Formula	Symmetry	Theory	Theoretical smallest valence-to-conduction band gap at the same k-point [eV]
InGaAlP3	Imm2	PBE	1.358
LaBiGa2O6	P4/mmm	PBE	2.742